gas-phase reaction SnF4(NHMe2) → SnF4 + HNMe2 | PBE0-D3(BJ) | Sn-N bond length to the leaving ligand in the reactant 2.250 Å | total Wiberg-Mayer bond index to the leaving ligand 0.41 | relaxed force constant of the bond that breaks 119 N/m | q_Bader(LG), reactant (LG = leaving group) 0.21 e | ΔE_elec for dissociation into unrelaxed fragments 196 kJ mol⁻¹
gas-phase reaction SnCl2(NHMe2) → SnCl2 + HNMe2 | PBE0-D3(BJ) | Sn-N bond length to the leaving ligand in the reactant 2.360 Å | total Wiberg-Mayer bond index to the leaving ligand 0.44 | relaxed force constant of the bond that breaks 83 N/m | q_Bader(LG), reactant (LG = leaving group) 0.13 e | ΔE_elec for dissociation into unrelaxed fragments 127 kJ mol⁻¹